DFT results

We ran HSE06 on r2SCAN+rVV10 geometries on wurtzite-type GaN with calcium substituted on 8.33% and zirconium on 8.33% of the cation sites (cell relaxed to zero stress, single Ga<sub>40</sub>Ca<sub>4</sub>Zr<sub>4</sub>N<sub>48</sub> SQS, lowest-energy polarization inversion path found with no imposed uniformity, 48 f.u.) and found that its computed electronic band gap (at the transition state) is 2.81 eV.
We ran HSE06 on r2SCAN+rVV10 geometries on Gd,Nb-codoped polar orthorhombic HfO<sub>2</sub> (Pca2₁) with 3.12% Gd and 3.12% Nb on the cation sites (relaxed lattice parameters and positions (zero stress), one Hf<sub>30</sub>GdNbO<sub>64</sub> SQS, no configurational averaging) (remark: not checked against measurements; 4f levels left out) and found that its computed electronic band gap (counting any defect levels) is 4.63 eV.
We ran HSE06 on r2SCAN+rVV10 geometries on ZrO<sub>2</sub> with the monoclinic P21/c structure, Er acceptors on 12.5% of the cation sublattice, O-site vacancies (3.12%) providing charge compensation (relaxed lattice parameters and positions (zero stress), one Zr<sub>28</sub>Er<sub>4</sub>O<sub>62</sub> SQS, no configurational averaging) (remark: not checked against measurements; 4f levels left out) and found that its computed electronic band gap (counting any defect levels) is 5.04 eV.
We ran HSE06 on r2SCAN+rVV10 geometries on layered hexagonal (held flat) Al0.67Sc0.33N with Zn on 18.8% of the cation sites and compensating vacancies on 6.25% of the N sites (stress-free, one quasi-random Al23Sc16Zn9N45 cell) (remark: this method missed its lab check) and found that its computed electronic band gap (counting any defect levels) is 1.89 eV.
We ran G0W0@r2SCAN on r2SCAN+rVV10 geometries on polar orthorhombic (Pca21) HfO2 (stress-free) and found that its computed electronic band gap is 6.47 eV.
We ran DFT-HSE06 on polar orthorhombic (Pca21) HfO<sub>2</sub> with Bi on 6.25% of the cation sites and compensating vacancies on 1.56% of the O sites (relaxed lattice parameters and positions (zero stress), one Hf<sub>30</sub>Bi<sub>2</sub>O<sub>63</sub> SQS, no configurational averaging) (remark: not checked against measurements) and found that its computed electronic band gap (counting any defect levels) is 3.83 eV.
We ran HSE06 on r2SCAN+rVV10 geometries on wurtzite AlN with Mg on 16.7% of the cation sites and Si on 16.7% of the cation sites (stress-free, one quasi-random Al32Mg8Si8N48 cell, uniform polarization reversal through the layered hexagonal structure) and found that its computed electronic band gap (at the transition state) is 4.14 eV.
We ran r2SCAN+rVV10 on rutile TiO2 with 4 Al for Ti and 4 Ta for Ti in 8 formula units (lowest arrangement found, stress-free, space group P-421m) (remark: not checked against measurements) and found that its computed electronic band gap is 3.25 eV.